First-principles data

| Formula | System | Theory | Remark | Mean Ru-O bond length between added atoms and the substrate [Å] | Mean Ru-Ru bond length between added atoms and the substrate [Å] |
|---|---|---|---|---|---|
| RuO2-capped hcp Ru(10-10) with a thin, melt-quenched cap | 92 Å² surface cell, slab cut so its surface layer lies 0.78 Å above the subsurface layer, covered by 42 atoms per nm², mean of 2 samples | DFT-r2SCAN | a learned potential made the layer | 2.10 | 2.92 |